{"compound": "Pd5Si", "space_group": "Cmcm", "system": "Sb atom occupying a Si lattice site (Sb_Si), 1/6 substitution", "method": "r2SCAN+rVV10", "electronic DOS in a window of about ±0.4 eV centered on the Fermi energy [states/eV per atom]": 0.659}
{"compound": "Ca2IrCuN", "space_group": "P4/mmm", "system": "neutral Ir vacancy, 30-atom cell", "method": "GGA-PBEsol", "electronic DOS in a window of about ±0.4 eV centered on the Fermi energy [states/eV per atom]": 0.385}
{"compound": "ScZr5N6", "space_group": "C2/m", "system": "O atom occupying a N lattice site (O_N) (site 1 of 2), 1/18 substitution", "method": "HSE06 hybrid DFT", "electronic DOS in a window of about ±0.4 eV centered on the Fermi energy [states/eV per atom]": 0.261}
{"compound": "Ca5Mg", "space_group": "P4/mmm", "system": "neutral Ca vacancy defect (Vac_Ca) (site 3 of 3), calculated in a cell of 24 atoms", "method": "HSE06 hybrid DFT", "electronic DOS in a window of about ±0.4 eV centered on the Fermi energy [states/eV per atom]": 0.871}
{"compound": "Sc8As3PSe4", "space_group": "R-3m", "method": "r2SCAN meta-GGA", "electronic DOS in a window of about ±0.4 eV centered on the Fermi energy [states/eV per atom]": 0.409}
{"compound": "ordered Hf0.75Zr0.25S1.75Te0.25", "space_group": "P3m1", "system": "P atom occupying a S lattice site (P_S) (site 4 of 7), 1/28 substitution", "method": "HISS", "electronic DOS in a window of about ±0.4 eV centered on the Fermi energy [states/eV per atom]": 0.119}
{"compound": "corundum-type Ti2O3", "system": "Sc atom occupying a Ti lattice site (Sc_Ti), 1/16 substitution", "method": "r2SCAN+rVV10", "electronic DOS in a window of about ±0.4 eV centered on the Fermi energy [states/eV per atom]": 0.428}
{"compound": "A15 Ta3Au", "method": "HSE06 hybrid DFT", "electronic DOS in a window of about ±0.4 eV centered on the Fermi energy [states/eV per atom]": 0.905}